Computed values

compound; symmetry; theory; Re ε_r at 633 nm wavelength; ε_2 at 633 nm
Zn2Pt9Sb; P4/mmm, no. 123; DFT-r2SCAN; 1.3; 45
GaZn4Au5; P4/mmm, no. 123; DFT-r2SCAN; -18; 19
GaIrRhTa; I-4m2, no. 119; DFT-r2SCAN; 14; 23
Au2MgCa8; C2/m, no. 12; DFT-r2SCAN; -9.2; 7.2
Al4ZnPd3La2; P-4m2, no. 115; DFT-r2SCAN; -7.3; 13
HfPtAg; P4/nmm; DFT-r2SCAN; 11; 13
PtPd2RhBa8; Cmmm, no. 65; DFT-r2SCAN; -3.1; 8.6
AuCu6Si2; C2/m, no. 12; DFT-r2SCAN; -2.9; 16